{"formula": "V2WFe", "sg": "P4/mmm, No. 123", "xc": "DFT-r2SCAN", "unscreened free-carrier plasma energy ħω_p [eV]": 5.05, "minimum Drude plasma frequency over polarization directions [eV]": 4.97, "first (lowest) plasmon energy [eV]": 15.89, "solar energy absorption of an opaque layer [%]": 38, "fraction of daylight transmitted by a 10-nm-thick film [%]": 14, "hyperbolic window width [eV]": 0.00}